O'-form P₂O₅ was studied in DD-RSH-CAM, where its theoretical excess of the least direct gap over the band gap by DD-RSH-CAM equals 0.00 eV.